We ran r2SCAN, of the electrons alone, at long wavelengths on KZn2ScTe4 (P-3m1, trigonal) and found that its n is 2.714 and its linear birefringence is 0.322.

When InHfF7 (Amm2) is calculated with r2SCAN, of the electrons alone, at long wavelengths, the n is 1.455 and the linear birefringence is 0.062.

We ran r2SCAN, of the electrons alone, at long wavelengths on NdPaO4 (I41/amd, tetragonal) and found that its n is 2.263 and its linear birefringence is 0.038.

When CsLiZrS3 (Cmcm, orthorhombic) is calculated with r2SCAN, of the electrons alone, at long wavelengths, the n is 2.366 and the linear birefringence is 0.522.

When Rb2Ga12Se13 (P-6, hexagonal) is calculated with r2SCAN, of the electrons alone, at long wavelengths, the n is 2.276 and the linear birefringence is 0.575.

When Y2(SO4)3 (Pbcn, orthorhombic) is calculated with r2SCAN, of the electrons alone, at long wavelengths, the n is 1.548 and the linear birefringence is 0.012.

When Ra2ScAsO6 (Fm-3m, cubic) is calculated with r2SCAN, of the electrons alone, at long wavelengths, the n is 2.139 and the linear birefringence is 0.000.

We ran r2SCAN, of the electrons alone on LiBeP (P4/nmm) and found that its n is 2.736 and its linear birefringence is 0.301.

When BaMgPF (P4/nmm) is calculated with r2SCAN, of the electrons alone, at long wavelengths, the n is 2.254 and the linear birefringence is 0.283.

We ran r2SCAN, of the electrons alone, at long wavelengths on La2O2(SO4) (C2/c, monoclinic) and found that its n is 1.891 and its linear birefringence is 0.073.

We ran r2SCAN, of the electrons alone, at long wavelengths on ZnCN2 (I-4m2, tetragonal) and found that its n is 1.865 and its linear birefringence is 0.605.

We ran r2SCAN, of the electrons alone, at long wavelengths on Na2PtCl4 (P4/m, tetragonal) and found that its n is 1.705 and its linear birefringence is 0.123.